First-principles data

Q: What does DFT (PBE) give for orthorhombic TiMo$_{2}$Si$_{6}$(001) in C222, No. 21 (12.9 Å slab)?
A: The density of states within about 0.2 eV of the Fermi energy is 0.450 states/eV per atom.

Task: estimate the SevenNet-l3i5 (machine-learned potential) result for a neutral Ti vacancy in Ti2InN in P63/mmc (32-atom cell, from the pure elements).
Answer: formation energy 2.29 eV

Task: estimate the DFT (PBE) result for monoclinic Si$_{3}$GeC$_{2}$ in Cm, No. 8 (remark: doubtful: it includes the strain energy of another functional's geometry).
Answer: enthalpy of mixing ΔH$_{mix}$ from the Imm2 end members SiGe and SiC 76.01 meV/atom

Task: estimate the DFT (PBEsol) result for N-site Se (SeN) in trigonal Ta$_{2}$N in P-3m1, No. 164 (1 out of 9).
Answer: substitution energy 5.69 eV

Task: estimate the PET-OMat-S (machine-learned potential) result for trigonal Ta$_{2}$NbCr$_{3}$N$_{6}$ in P31m, No. 157.
Answer: B$_{0}$ 195 GPa

Task: estimate the DFT (PBE) result for tetragonal Ba$_{4}$In$_{2}$S$_{5}$Te$_{2}$(100) in P4/mbm, No. 127 (8.5 Å slab).
Answer: ⟨d$_{NN}$⟩ 2.760 Å, height difference between the highest and lowest nuclei in the film 7.302 Å and minimum interatomic distance 2.432 Å

Q: What does MS2 give for monoclinic NaLaW$_{2}$O$_{8}$ in C2, No. 5?
A: The computed largest energy gap near the Fermi level is 4.259 eV and the computed HOMO-LUMO gap is 4.259 eV.
In experiments on NaLaW2O8 (I41/a), the optical gap is 4.07 eV (powder, UV absorption spectroscopy).

Task: estimate the DFT (PBE) result for Te-site Bi (BiTe) (6-fold site) in rhombohedral SnSb$_{2}$Te$_{4}$ in R-3m, No. 166 (1 out of 16).
Answer: computed HOMO-LUMO gap 0.000 eV

Task: estimate the DFT (PBEsol) result for BaN2 in C2/c.
Answer: density of states within about 0.4 eV of the Fermi energy 0.493 states/eV per atom

Task: estimate the PBE+D3(BJ) result for the (010) surface of InGa2Al2As5 in Cm (8.2 Å film).
Answer: E$_{vac}$ − E$_{VBM}$ 5.10 eV

Q: What does r2SCAN meta-GGA give for an ultrathin sheet of tetragonal CdTeMoO$_{6}$ in P-42$_{1}$m, No. 113 (2-layer-thick film)?
A: The computed lowest direct bandgap is 3.458 eV.
Experimentally, bulk CdTeMoO6 (tetragonal, P-421m) has a band gap of 3.59 eV.

Q: What does r²SCAN0 give for monoclinic ScBi$_{2}$SbTe$_{6}$ in Cm, No. 8?
A: The computed largest energy gap near the Fermi level is 1.471 eV and the computed HOMO-LUMO gap is 1.471 eV.

Task: estimate the optB88-vdW result for a neutral Pt interstitial in SnPtSe4 in P-3m1 (24-atom cell, from the pure elements) (remark: doubtful: it includes the strain energy of another functional's geometry).
Answer: formation energy 1.67 eV

Q: What does DFT (PBE) give for hexagonal VB$_{2}$(11-20) (7.5 Å slab)?
A: The work function is 5.19 eV.
Experimentally, VB2 (P6/mmm) has a work function of 3.88 eV.

Task: estimate the r2SCAN meta-GGA result for a neutral Sb vacancy (VSb) (next to 1 Al, 2 Ga and 1 In) in triclinic In$_{2}$GaAlSb$_{4}$ in P1, No. 1 (cell size N$_{atoms}$ = 32).
Answer: mean radial shift ⟨Δr⟩ of the defect's first neighbours (negative if inward) -0.270 Å and largest atomic shift in the host crystal 1.216 Å

Q: What does DFT (PBE) give for orthorhombic MgCdZn$_{2}$O$_{4}$(010) in Amm2, No. 38 (8.0 Å slab)?
A: The surface formation energy is 1.82 J/m².

Task: estimate the PET-OMat-S (machine-learned potential) result for γ-MoC(11-20) (8.8 Å slab).
Answer: surface formation energy 3.44 J/m²

Task: estimate the DFT (PBE) result for the (100) surface of Nb2GeSe in Imm2 (3.4 Å film).
Answer: density of states within about 0.2 eV of the Fermi energy 1.025 states/eV per atom

Task: estimate the HSE06 hybrid DFT result for rhombohedral InAlP$_{2}$(11-20) in R3m, No. 160 (8.0 Å slab).
Answer: electron affinity χ 3.84 eV

Q: What does Stillinger-Weber (force field) give for trigonal HgZnSSe in P3m1, No. 156?
A: The shear modulus (VRH average) is 28.29 GPa, the E$_{VRH}$ is 74.88 GPa, the elastic constant C$_{11}$ is 109.7 GPa, the elastic constant C$_{12}$ is 52.44 GPa, the elastic constant C$_{13}$ is 48.57 GPa and the elastic constant C$_{33}$ is 117.2 GPa.

Q: What does r2SCAN meta-GGA give for a neutral Li interstitial (Li$_\text{i}$) in cubic Al$_{3}$InP$_{4}$ in P-43m, No. 215 (cell size N$_{atoms}$ = 32)?
A: The computed largest energy gap near the Fermi level is 1.987 eV and the computed HOMO-LUMO gap is 0.000 eV.

Task: estimate the DFT (PBEsol) result for cubic NiCu$_{2}$Al in F-43m, No. 216 (remark: without LO-TO splitting).
Answer: highest optical phonon frequency at Γ 315 cm⁻¹

Q: What does DFT (PBEsol) give for trigonal CdHg$_{2}$Te$_{3}$(11-20) in P3m1, No. 156 (4.6 Å slab)?
A: The surface formation energy is 0.17 J/m².

Task: estimate the SevenNet-0 (machine-learned potential) result for trigonal HfWN$_{2}$ in P-3m1, No. 164.
Answer: E$_{f}$ -0.87 eV atom⁻¹

Task: estimate the HSE06 hybrid DFT result for rhombohedral Li$_{5}$NCl$_{2}$ in R-3m, No. 166.
Answer: computed band gap 3.16 eV

Q: What does DFT (PBEsol) give for Ni-site Fe (FeNi) (6-fold site) in CaCu5-type YNi$_{5}$ (3.33% Fe doping)?
A: The density of states within about 0.4 eV of the Fermi energy is 1.094 states/eV per atom, the degree of spin polarisation around E$_{F}$ is -28.35 %, the net spin magnetic moment per cell is 10.24 μB and the largest local spin magnetic moment μ$_{spin}$ is 2.614 μB.

Task: estimate the DFT (PBE) result for trigonal HfWCN in P3m1, No. 156.
Answer: computed band gap 0.00 eV

Q: What does HSE06@PBE give for thenardite-type Ag$_{2}$SO$_{4}$(010) (11.3 Å slab)?
A: The E$_{vac}$ − E$_{VBM}$ is 7.55 eV.

Task: estimate the DFT (PBE) result for Pt-site Au (AuPt) in L10 FePt in P4/mmm, No. 123 (doped with 25% gold and biaxially strained by +1.6% in the (001) plane).
Answer: density of states within about 0.4 eV of the Fermi energy 0.804 states/eV per atom, degree of spin polarisation around E$_{F}$ -58.58 %, net spin magnetic moment per cell 13.23 μB and largest local spin magnetic moment μ$_{spin}$ 2.987 μB

Task: estimate the DFT (PBEsol) result for a neutral Ge vacancy in Si4C3Ge in P-4m2 (32-atom cell).
Answer: density of states within about 0.4 eV of the Fermi energy 0.151 states/eV per atom

Q: What does GFN1-xTB (tight binding) give for a neutral C interstitial (C$_\text{i}$) in tetragonal HfSi$_{4}$C$_{5}$ in I-4, No. 82 (cell size N$_{atoms}$ = 40) (remark: doubtful)?
A: The computed largest energy gap near the Fermi level is 0.878 eV.

Task: estimate the SevenNet-l3i5 (machine-learned potential) result for SnGeO4 in C2.
Answer: cell volume per atom 19.7 Å^3/atom